Computed values

r2SCAN+rVV10 run on Tl4La3YS8 [R-3m] finished: hole effective mass in the ab plane = 0.61 m0, c-axis hole mass mh,c = 0.27 m0
r2SCAN meta-GGA run on tetragonal Sc₄AsSe₃ [I4/mmm, no. 139] finished: unscreened free-electron (Drude) plasma energy = 4.62 eV, minimum unscreened plasma energy over polarizations = 2.79 eV, lowest plasmon frequency = 18.30 eV, solar absorptance at zero transmittance = 49 %, daylight transmittance of a 10 nm film = 76 %, width of the energy range where the principal components of Re ε differ in sign = 0.00 eV
r2SCAN meta-GGA run on monoclinic Pt₂InSi₂ [C2/m, no. 12] finished: interband contribution to ε2 at 3 eV = 16, interband contribution to ε2 at 5 eV = 9.4
r2SCAN+rVV10 run on monoclinic BaSr₂LaSe₄ [P2/m, no. 10] finished: g(EF) = 0.29 per eV per atom
r2SCAN meta-GGA run on tetragonal Ti₂VAu [P4₂/mmc, no. 131] finished: bulk modulus B = 147 GPa
r2SCAN meta-GGA run on monoclinic Ba₂UO₅ [C2/c, no. 15] finished: CBM effective mass = 36.00 m0
r2SCAN meta-GGA run on tetragonal Y₂MgAu₃Ga₄ [P-4m2, no. 115] finished: interband contribution to ε2 at 3 eV = 13, interband contribution to ε2 at 5 eV = 6.4
r2SCAN meta-GGA run on monoclinic Mg₃Pt₄Al₇ [C2/m, no. 12] finished: electronic density of states N(EF) with SO coupling = 0.31 per eV per atom, cohesive energy with SOC = 4.37 eV atom⁻¹